Simulation summary

Q: What does DFT-PBEsol give for a free-standing 2D crystal of TiZr2S6 (uniaxially strained in-plane by -2.4%, normal to a shortest lattice vector)?
A: The lattice constant a is 3.573 Å, the lattice constant b is 17.99 Å, the mean distance to the nearest neighbour is 2.461 Å, the height between the outermost atoms is 3.001 Å, the shortest distance from S to its first shell of neighbours is 2.398 Å and the longest distance from S to its first shell of neighbours is 2.551 Å.

Task: estimate the rev-vdW-DF2 result for h-boron nitride (biaxial ε_∥ = +0.5%, (0001) plane).
Answer: energy relative to the unstrained cell 1.399 meV/atom and mean in-plane stress, positive in tension 5.275 GPa